Calculations on In3GaGe10N16 [P1] with DFT (r2SCAN) yield a formation energy per atom of -0.1 eV per atom.

Calculations on Li2Cd2S3 [R-3m] with HSE06+D3 yield a formation energy per atom of -1.1 eV per atom.

Calculations on CaF2 [Fm-3m] with DFT (r2SCAN) yield a formation energy per atom of -4.2 eV per atom. Experiment gives it a formation enthalpy of -1220 kJ/mol (298 K).

With r2SCAN+rVV10, we obtain for Sm3Sc(HO2)(SeO4)4(OH)3·4H2O [P1] a formation energy per atom of -1.6 eV per atom.

With DFT (PBEsol), we obtain for Ba2Cu2Ga [Immm] a formation energy per atom of -0.1 eV per atom.

With DFT (r2SCAN), we obtain for YMnGe [P-62m] a formation energy per atom of -0.7 eV per atom.

With DFT (r2SCAN), we obtain for NiZn2 [P63/mmc] a formation energy per atom of -0.1 eV per atom.

Calculations on Co3Rh2Pd4 [I4/mmm] with DFT (r2SCAN) yield a formation energy per atom of 0.0 eV per atom.

With DFT (r2SCAN), we obtain for Re2Fe [I4/mmm] a formation energy per atom of 0.1 eV per atom.

With r2SCAN+rVV10, we obtain for Cr23RuO72 [Pm] a formation energy per atom of -1.6 eV per atom.

Calculations on CsTi9Sb6Te6 [P-31m] with r2SCAN+rVV10 yield a formation energy per atom of -0.7 eV per atom.

Calculations on B25C6N25 [Imm2] with DFT (r2SCAN) yield a formation energy per atom of -1.2 eV per atom.

With r2SCAN+rVV10, we obtain for La2IrGe3 [Fmmm] a formation energy per atom of -0.9 eV per atom.

With DFT (r2SCAN), we obtain for K2NaTlSn2O6 [Cm] a formation energy per atom of -1.7 eV per atom.

Calculations on TiSe5 [Cmcm] with r2SCAN+rVV10 yield a formation energy per atom of -0.6 eV per atom.

With r2SCANh, we obtain for CuNbO3 [R3c] a formation energy per atom of -2.1 eV per atom.